Calculated properties

Ti$_{6}$C$_{2}$N [No. 136]
functional: r2SCAN
plasma energy ħω_p along a: 3.5 eV
plasma frequency ω$_{p}$ along c: 4.1 eV